Simulation summary

crystal  case  theory  remark  result
the aqueous cleavage of the Hf-N bond of Hf(OH)3-NH2 (a cluster model of the oxidised surface of a nitride of Hf) by HCl  3 further explicit waters, etchant at 1 mol/L, its parts already together, a path on which the metal first binds the new group  PBE0-D3(BJ)/SMD//B3LYP-D4  this method missed its lab check; includes the metal's uptake of water; the metal may hold too few waters  reactant-complex free energy at 25 °C, referenced to the free reactants -145.5 kJ/mol; ΔG of TS1 for Hf-Cl bond formation at 25 °C with respect to the separate reactants -101.0 kJ/mol; ΔG(INT) relative to isolated reactants (bond unbroken, new metal-bound group other than H₂O, T = 25 °C) -141.6 kJ/mol; relative Gibbs energy of TS2 (Hf-N cleavage and H transfer, 25 °C, separated reactants = 0) -87.7 kJ/mol; free energy of the product complex with respect to the isolated reactants at 25 °C -139.5 kJ/mol
the reaction Rh(acac)* + O* → Rh* + CH3C(O)2CHC(CH3)O* on Rh(100)  acac: acetylacetonate  harmonic transition-state theory on rev-vdW-DF2  this method missed its lab check on barriers  common logarithm of the rate constant of the forward reaction in s⁻¹ per site, at 200 °C and unit coverages -3.7; common logarithm of the rate constant of the forward reaction in s⁻¹ per site, at 300 °C and unit coverages -0.8; common logarithm of the rate constant of the forward reaction in s⁻¹ per site, at 400 °C and unit coverages 1.2; log10 of the backward rate constant in site⁻¹ s⁻¹ at 300 °C and unit coverages 6.4